BaCuSn (C2/m, No. 12) by r2SCAN+SOC -> electronic DOS in a window of about ±0.2 eV centered on the Fermi energy 0.580 states/eV per atom
(110) Mg$_3$AgCu$_2$ surface (P4/mmm, No. 123), d$_{slab}$ = 4.4 Å by TASK (remark: doubtful) -> electronic DOS in a window of about ±0.2 eV centered on the Fermi energy 0.442 states/eV per atom
(001) AuAg$_4$ surface (I4/mmm, No. 139), d$_{slab}$ = 10.3 Å by r2SCAN -> electronic DOS in a window of about ±0.2 eV centered on the Fermi energy 0.243 states/eV per atom
(111) Ti$_3$Te surface (Pm$\bar{3}$m, No. 221), d$_{slab}$ = 9.4 Å by r2SCAN+SOC -> electronic DOS in a window of about ±0.2 eV centered on the Fermi energy 1.091 states/eV per atom
Au$_3$SnBi$_3$, (10$\bar{1}$1)-cut slab, ~14 Å thick, indexed on the ordered crystal's axes, outermost Bi replaced by Sb by HSE06 -> electronic DOS in a window of about ±0.2 eV centered on the Fermi energy 0.333 states/eV per atom
(101) PtCu$_4$ surface (I4/mmm, No. 139), d$_{slab}$ = 10.8 Å by HSE06 -> electronic DOS in a window of about ±0.2 eV centered on the Fermi energy 0.252 states/eV per atom
Co$_4$Ni$_3$ (Immm, No. 71) by PBEsol+SOC -> electronic DOS in a window of about ±0.2 eV centered on the Fermi energy 1.083 states/eV per atom, max. atomic spin moment m$_s$ 1.659 μB, maximum on-site orbital magnetic moment (absolute value) 0.079 μB
(110) VIrCuGa surface (F$\bar{4}$3m, No. 216), d$_{slab}$ = 18.9 Å by optB88-vdW -> electronic DOS in a window of about ±0.2 eV centered on the Fermi energy 0.476 states/eV per atom
(110) MgHf$_3$N surface (Cmcm, No. 63), d$_{slab}$ = 6.3 Å by HSE06 -> electronic DOS in a window of about ±0.2 eV centered on the Fermi energy 0.761 states/eV per atom
(100) LaPtGa$_2$Al surface (Imm2, No. 44), d$_{slab}$ = 17.0 Å by rev-vdW-DF2 -> electronic DOS in a window of about ±0.2 eV centered on the Fermi energy 0.572 states/eV per atom
(001) Y$_2$GeAs surface (Cmcm, No. 63), d$_{slab}$ = 6.0 Å by r2SCAN -> electronic DOS in a window of about ±0.2 eV centered on the Fermi energy 0.628 states/eV per atom
Cu2RhSe4 (P2/m), (001) surface, 5.7 Å film by PBEsol -> electronic DOS in a window of about ±0.2 eV centered on the Fermi energy 0.630 states/eV per atom
(10$\bar{1}$0) YScPd surface (P$\bar{6}$2m, No. 189), d$_{slab}$ = 18.3 Å by r2SCAN+SOC -> electronic DOS in a window of about ±0.2 eV centered on the Fermi energy 1.122 states/eV per atom
(11$\bar{2}$0) Ag$_2$Cu$_5$ surface (R$\bar{3}$m, No. 166), d$_{slab}$ = 4.0 Å by r2SCAN+D3(BJ)-ATM (remark: doubtful) -> electronic DOS in a window of about ±0.2 eV centered on the Fermi energy 0.253 states/eV per atom
(110) Sc$_4$PdAg$_3$ surface (P4/mmm, No. 123), d$_{slab}$ = 7.1 Å by r2SCAN -> electronic DOS in a window of about ±0.2 eV centered on the Fermi energy 0.961 states/eV per atom
SrNi$_2$In$_2$ (C2/m, No. 12) by LDA -> electronic DOS in a window of about ±0.2 eV centered on the Fermi energy 0.658 states/eV per atom
CaGa$_4$ (I4/mmm, No. 139) by r2SCAN -> electronic DOS in a window of about ±0.2 eV centered on the Fermi energy 0.173 states/eV per atom
(100) Fe$_2$PdAl$_2$B$_2$ surface (Cmmm, No. 65), d$_{slab}$ = 7.2 Å by HISS -> electronic DOS in a window of about ±0.2 eV centered on the Fermi energy 0.213 states/eV per atom, spin polarization P close to the Fermi level 16.68 %, max. atomic spin moment m$_s$ 2.574 μB
Fe$_5$Si (P$\bar{3}$m1, No. 164) by PBEsol -> electronic DOS in a window of about ±0.2 eV centered on the Fermi energy 0.800 states/eV per atom, spin polarization P close to the Fermi level -12.69 %, max. atomic spin moment m$_s$ 2.376 μB
(100) Sc$_2$RuZn$_4$ surface (P4/nmm, No. 129), d$_{slab}$ = 13.4 Å by HSE06 -> electronic DOS in a window of about ±0.2 eV centered on the Fermi energy 0.177 states/eV per atom
(111) Y$_6$In$_2$C surface (Fm$\bar{3}$m, No. 225), d$_{slab}$ = 11.2 Å by optB88-vdW -> electronic DOS in a window of about ±0.2 eV centered on the Fermi energy 0.757 states/eV per atom
Ti$_3$C$_2$N (Immm, No. 71) by r2SCAN-L -> electronic DOS in a window of about ±0.2 eV centered on the Fermi energy 0.267 states/eV per atom
(10$\bar{1}$0) LaAu$_2$In surface (P6$_3$/mmc, No. 194), d$_{slab}$ = 12.5 Å by r2SCAN+D4+SOC -> electronic DOS in a window of about ±0.2 eV centered on the Fermi energy 0.597 states/eV per atom
(001) ordered Hf$_{0.2}$Zr$_{0.4}$Ti$_{0.4}$N surface (Immm, No. 71), d$_{slab}$ = 15.6 Å by SCAN+rVV10 (remark: doubtful) -> electronic DOS in a window of about ±0.2 eV centered on the Fermi energy 0.434 states/eV per atom
(110) Hf$_2$ZrCoCu$_2$Al$_3$ surface (Amm2, No. 38), d$_{slab}$ = 7.5 Å by WC -> electronic DOS in a window of about ±0.2 eV centered on the Fermi energy 0.931 states/eV per atom
(100) Ca$_2$Ni$_2$Zn surface (Immm, No. 71), d$_{slab}$ = 4.1 Å by rev-vdW-DF2 -> electronic DOS in a window of about ±0.2 eV centered on the Fermi energy 0.556 states/eV per atom
PtSbSe (P3m1), (11-20) surface, 11.7 Å film by PBEsol -> electronic DOS in a window of about ±0.2 eV centered on the Fermi energy 0.294 states/eV per atom
polonium (Po) (R$\bar{3}$m, No. 166), (10$\bar{1}$0)-oriented surface, d$_{slab}$ = 12.4 Å by r2SCAN -> electronic DOS in a window of about ±0.2 eV centered on the Fermi energy 0.247 states/eV per atom
(110) Hf$_2$NbCN$_2$ surface (I4mm, No. 107), d$_{slab}$ = 4.5 Å by r2SCAN+D3(BJ)-ATM+SOC -> electronic DOS in a window of about ±0.2 eV centered on the Fermi energy 0.488 states/eV per atom
MgGa3 (Pm-3m), (111) surface, 4.8 Å film by BEEF-vdW (remark: doubtful: the k-mesh, or the interpolation on it, may be too coarse) -> electronic DOS in a window of about ±0.2 eV centered on the Fermi energy 0.415 states/eV per atom
(100) SrMg$_2$InGe surface (I4mm, No. 107), d$_{slab}$ = 4.5 Å by LDA -> electronic DOS in a window of about ±0.2 eV centered on the Fermi energy 0.460 states/eV per atom
(110) Nb$_2$CrMn surface (Fm$\bar{3}$m, No. 225), d$_{slab}$ = 8.6 Å by MGGAC -> electronic DOS in a window of about ±0.2 eV centered on the Fermi energy 0.719 states/eV per atom, spin polarization P close to the Fermi level -34.12 %, max. atomic spin moment m$_s$ 3.294 μB